Formula & Space group & System & Theory & Remark & Result \\
\hline
GaN & - & (Gaᵢ + P_N) complex, charge state +3 & DFT (r2SCAN) & such values missed their lab check, which had only other elements & Ga 2p binding energy shift relative to defect-free bulk in the initial-state approximation (single atom 1.2 Å from the defect centre) 3.04 eV; initial-state Ga 2p core-level shift (CLS) in binding energy vs. pristine bulk, mean over 2 atoms 2.0 Å from the defect centre 2.08 eV; Ga 2p binding energy shift relative to defect-free bulk in the initial-state approximation (single atom 2.7 Å from the defect centre) 1.93 eV; initial-state Ga 2p BE shift vs. pristine bulk (one atom at 3.0 Å from the defect center, lower-valued of 2 distinct environments there) 1.22 eV; initial-state ΔEB(Ga 2p) w.r.t. perfect crystal (one atom at r = 3.0 Å from defect center, higher-valued of 2 site types at this r) 1.83 eV; Ga 2p binding energy shift relative to defect-free bulk in the initial-state approximation (single atom 3.3 Å from the defect centre) 1.20 eV \\
N vacancy near the interface of a Si₃N₄ layer on the polar faces of Al₀.₂₅Ga₀.₇₅N & - & a-Si₃N₄/Al₀.₂₅Ga₀.₇₅N(0001̄) N-face, interface 2, 1.8 Å into the a-Si₃N₄, site bonded to 3 Si & TASK & one site in one model; shallow levels aren't counted & stable charge state q at EF = EV (Al₀.₂₅Ga₀.₇₅N) 3 e; stable charge q at the Al₀.₂₅Ga₀.₇₅N conduction-band edge Fermi level position -1 e \\
SiH₃ on the (101̄1) surface of ruthenium & - & - & optB88-vdW//rev-vdW-DF2 & the same calculation in rev-vdW-DF2 missed its lab check; some starts fell apart, so it may be short-lived & energy of formation from SiH₄(g) and H₂(g) -2.40 eV \\
surface reaction Al(CH₃)₂Cl* + RuF₅* ⟶ Al(CH₃)₂ClF* + RuF₄* on the Al-terminated RuAl(100) slab & - & - & rev-vdW-DF2 & this method missed its lab check & activation barrier with respect to the separately adsorbed reactants 0.50 eV \\
gas-phase reaction IrI3 → IrI2 + I & - & - & r2SCAN-D4//PBE0-D3(BJ) & not checked against measurements; a ground state's spin is unsure; spin-orbit coupling is treated only roughly & bond dissociation enthalpy at 298 K 180.7 kJ mol⁻¹ \\
shorted thin-film capacitor of wurtzite-structured Al₀.₆₇Sc₀.₃₃N(0001) with Si-terminated NiSi₂(111) as top and bottom electrodes & - & 8 cation planes thick, ordered alloy with zigzag chains of the rarer cation, fluorite-type NiSi2 strained to fit the film, abrupt single-domain model, polarized from bottom to top, with one N moved from the film's outermost layer into the electrode at the top interface, one per 83 Å², neutral cell, planes counted from the interface that the polarization points away from & r2SCAN+rVV10 & not checked against measurements & g(EF) for cation layer 1 0.0085 per eV per cation; g(EF) for cation layer 2 0.00098 per eV per cation; g(EF) for cation layer 3 0.00014 per eV per cation; g(EF) for cation layer 4 4.8e-05 per eV per cation; g(EF) for cation layer 5 0.00030 per eV per cation; g(EF) for cation layer 6 0.0010 per eV per cation \\
a-TiO₂ with an OH site density of 4.1 sites/nm² & - & reaction O-H* + MoCl5 → O-MoCl4* + HCl at a full inhibitor layer of aniline (bound by aniline + OH* → C6H6N* + H2O; 2.7 per nm²), less one molecule per cell,, 1.46 nm² periodic slab, gas held at 10 Pa & transition-state theory on rev-vdW-DF2//r2SCAN+rVV10 & not checked against measurements; from a constrained structure, not a true saddle; its electronic state is in doubt; one patch of a glass that a learned potential made; the products lie above the transition state; with estimated vibrations & log10 of the forward rate constant from the adsorbed state (s⁻¹) at 400 °C 7.2 \\
SiCl4 adsorbed on bare 4H-SiC(11-20) & - & coverage 0.93 per nm², intact & RPA+rSE@PBEsol//r2SCAN+rVV10 & not checked against measurements; at best metastable, as a reacted form is lower in r2SCAN+rVV10 & E_slab+ads − E_slab − E_ads,free -0.59 eV \\
Ca₃Ga₅ & Cmcm & structure optimized with r2SCAN, axes chosen so that c > b > a & hybrid DFT (HSE06) & - & average Fermi velocity 6.40 ×10⁵ m/s \\
anatase TiO₂ supercell of 8 formula units with 1 Ta substituting for Ti and 1 N for O & - & lowest in energy of the configurations sampled, Cm structure relaxed to zero stress, undistorted anatase axes a ≤ b & PBEsol on r2SCAN+rVV10 geometries & not checked against measurements & average Born effective charge of Ti along the a axis 6.41 e; mean Born effective charge Z*bb of Ti 6.55 e; avg. Ti Born effective charge (BEC, cc component) 5.71 e; average Born effective charge of Ta along the a axis 6.95 e; mean Born effective charge Z*bb of Ta 8.46 e; avg. Ta Born effective charge (BEC, cc component) 6.36 e \\
a free-standing (10-10) film of 6 cation layers cut from wurtzite (P63mc) ZnO & - & 2×1 cell, with 1 H2O taken up on each face per 34 Å² cell & r2SCAN+rVV10 & not checked against measurements; sensitive to the arrangement of H; the k-mesh can miss a band edge & average ionization potential of the two surfaces 5.91 eV; electron affinity averaged over both surfaces 4.44 eV; calculated band-gap energy (counting any surface states) 1.47 eV \\
zinc-blende Si₀.₅Ge₀.₅ & F4̄3m & point defect Hg_Si, alloy with ordered site occupancy, spin-only moment 2 μ_B at charge state 0, 1 μ_B at charge state -1 & hybrid DFT (HSE06) & the spin is unsure; other motions may carry the capture; the carrier changes its orbital on the way; such barriers missed their lab check, and real ones can be far lower & hole capture barrier from Marcus theory (initial charge state -1) 0.14 eV \\
the reaction CH3NH2* → CH2NH2* + H* on Cu(111) & - & - & r2SCAN+rVV10//rev-vdW-DF2 & not checked against measurements & reaction energy for separately adsorbed reactants and products 0.80 eV \\
monoclinic HfO2 & P21/c & As on Hf's site, net spin 0 μB at charge +1 and 1 μB at charge 0 & HISS & one charge is never the lowest (negative U); the host also self-traps holes; such barriers missed their lab check, and real ones can be far lower & classical barrier for hole capture at charge state 0 (configuration-coordinate diagram) 0.33 eV; hole capture barrier from Marcus theory (initial charge state 0) 0.10 eV \\
inverse perovskite Sc₃AlC & - & at the r2SCAN equilibrium geometry & LAK & - & ρ₀λ figure of merit in the constant-mean-free-path approximation 149 ×10⁻¹⁶ Ω m² \\
gaseous SiH3Cl & - & name: chlorosilane & PBE0-D3(BJ)//ωB97X-D3(BJ) & not checked against measurements; the ion is at best metastable & vertical photodetachment energy of the anion 1.89 eV \\